Computed values

Q: What does DFT-r2SCAN give for cubic Fe4Ir9Rh3 [Pm-3n]?
A: The magnetic moment per atom is 0.00 μ_B/atom.

Task: estimate the r²SCAN+rVV10 result for MgMn2Rh2P4 [Cmcm] (remark: the magnetic order is undecided).
Answer: magnetic moment per atom 0.48 μ_B/atom

Q: What does DFT-r2SCAN give for orthorhombic BOTi3 [Pnma]?
A: The theoretical density is 4.92 g cm⁻³, the decomposition energy ΔE_d (compound minus competing phases) is 13 meV atom⁻¹, the cohesive energy is 6.15 eV per atom and the N(E_F) is 0.53 per eV per atom.

Task: estimate the derived from the RPA on a second structure type (on r²SCAN's orbitals) result for cubic LaPdSb [F-43m] (type: ZrBeSi).
Answer: absolute energy difference with respect to the ZrBeSi-type polymorph in the random-phase approximation 17 meV atom⁻¹

Q: What does DFT-r2SCAN give for V9Os3Ir2B22 [P-6m2]?
A: The heat of formation is -0.62 eV per atom.

Task: estimate the DFT-r2SCAN result for orthorhombic Cu3O4Ru [Cmmm].
Answer: theoretical density 5.84 g cm⁻³, decomposition energy ΔE_d (compound minus competing phases) 133 meV atom⁻¹, cohesive energy 4.37 eV per atom and N(E_F) 0.40 per eV per atom

Task: estimate the DFT-r2SCAN result for a (110)-oriented surface of tetragonal Cu2MgS4Zr [I-4].
Answer: specific surface energy 0.64 J/m^2

Q: What does r²SCAN+rVV10 give for triclinic C2F2Ge5 [P-1]?
A: The theoretical density is 4.41 g cm⁻³, the decomposition energy ΔE_d (compound minus competing phases) is 82 meV atom⁻¹, the cohesive energy is 4.82 eV per atom and the N(E_F) is 0.01 per eV per atom.